First-principles data

A neutral Ga vacancy (10-fold site) in MnFe6Ga6 (Immm) (26-atom cell) was studied in r²SCAN+rVV10, where its DOS near EF (about ±0.4 eV) equals 0.460 states/eV per atom, its spin polarization around the Fermi energy equals -25.49 %, its total spin moment ms of the cell equals 32.62 μB and its largest on-site spin moment equals 3.973 μB. Pb substituting for In in Ca2PdIn (P4/mmm) (1 in 8) was studied in vdW-DF-cx (remark: doubtful: it includes the strain energy of another functional's geometry), where its energy of substitution equals -0.2 eV. Within DFT-PBEsol, monoclinic KH₃Cu₂P₂O₈F₂ (C2/m) is found to have a largest on-site spin moment of 0.671 μB. Within DFT-HSE06, a neutral H interstitial in Ga4Al2PAs5 (P1) (24-atom cell, from the pure elements) (remark: doubtful: it includes the strain energy of another functional's geometry) is found to have an E_f of 2.0 eV. orthorhombic CdZn₂O₃ (110) (Cmc2₁) (10.1-Å-thick slab) was studied in HSE06@PBE, where its calculated band gap Eg equals 2.3 eV. Within DFT-r2SCAN, orthorhombic Ce₄B₃C₅ (Pmm2) is found to have a V/N of 13 Å^3/atom. Within r²SCAN+SOC, RhCu5 (Cmmm) is found to have a DOS near EF (about ±0.4 eV) of 0.513 states/eV per atom. A Sn dopant on a Bi site (Sn(Bi)) in a sheet of SiBiTe₃ (1 of 6 replaced) was studied in PET-OMat-S+D3(BJ) (machine-learned potential), where its energy of substitution equals 0.1 eV. monoclinic Pd₃Te₂Se₂ (Cm) was studied in rVV10, where its DOS near EF (about ±0.4 eV) equals 0.480 states/eV per atom and its alloy formation enthalpy from the R3̄m parent compounds Pd₃Te₄ and Pd₃Se₄ equals 1.029 meV per atom. Within MS1, a neutral Cr vacancy (V(Cr)) in rhombohedral Cr₃N₂ (R3̄c) (periodic cell with 40 atoms) (remark: doubtful: the run may have ended in a false, metastable or unconverged electronic or spin state) is found to have a spin polarization around the Fermi energy of 5.35 % and a total spin moment ms of the cell of 4.605 μB. Within PET-OMAD-S (machine-learned potential), spinel titanium disulfide is found to have a ΔHf of -1.4 eV atom⁻¹. Experiment gives TiS2 (hexagonal, P-3m1) a formation enthalpy of -407.1 kJ/mol (298 K). Within DFT-PBEsol, hexagonal Rh₃Ru (0001) (P6₃/mmc) (8.6-Å-thick slab) is found to have a DOS near EF (about ±0.2 eV) of 1.480 states/eV per atom. orthorhombic VRb₂Cl₃F (100) (Immm) (10.5-Å-thick slab) was studied in r²SCAN+D3(BJ)-ATM (remark: not the ground state), where its total magnetic moment per atom equals 0.4 μ_B/atom. orthorhombic ZnMgS₂ (001) (Pnma) (6.9-Å-thick slab) was studied in DFT-HSE06, where its calculated band gap Eg equals 3.8 eV. Within DFT-PBEsol, Cs2MnCl4Br2 (I4/mmm) is found to have a ΔHf of -1.5 eV atom⁻¹. Within DFT-r2SCAN, a Pb dopant on a Si site (Pb(Si)) (site 1 of 3) in monoclinic ZnRu₆Si₅ (C2/m) (1 of 10 replaced) is found to have a DOS near EF (about ±0.4 eV) of 0.299 states/eV per atom. A neutral Ti vacancy (V(Ti)) (site 1 of 2) in monoclinic Ti₆C₅F (C2/m) (periodic cell with 36 atoms) was studied in HISS, where its DOS near EF (about ±0.4 eV) equals 0.195 states/eV per atom. monoclinic ZnSr₂GeN (010) (P2₁/m) (9.4-Å-thick slab) was studied in optB88-vdW (remark: doubtful: it includes the strain energy of another functional's geometry), where its surface energy γ equals 1.0 J m⁻². orthorhombic Zr₃B₄ (100) (Immm) (8.0-Å-thick slab) was studied in DFT-r2SCAN, where its DOS near EF (about ±0.2 eV) equals 0.444 states/eV per atom. Within DFT-HSE06, orthorhombic PtIr₅Sc₆ (Cmmm) is found to have a DOS near EF (about ±0.4 eV) of 0.241 states/eV per atom. Within DFT-HSE06, Ni3Cu5 (Cmmm) is found to have a K0 of 154 GPa. Within DFT-HSE06, N substituting for O (5-fold site) in Ca6TiO8 (Fm-3m) (12.5% N) (remark: doubtful: the cells may be in different spin or electronic states, so their differences needn't come from the stated change) is found to have a unit-cell parameter a of 9.500 angstrom, a mean shortest interatomic distance from the doping site of 2.286 angstrom and an atomic volume change ΔΩ/Ω0 of 2.083 %. Within LDA (VWN), a Mo dopant on a vanadium site (Mo(V)) in Cr3Si-type V₃Ge (doped with 16.7% molybdenum) is found to have a DOS near EF (about ±0.4 eV) of 1.139 states/eV per atom. tetragonal VGeO₄ (110) (I4₁md) (4.4-Å-thick slab) was studied in DFT-PBEsol, where its total magnetic moment per atom equals 0.2 μ_B/atom.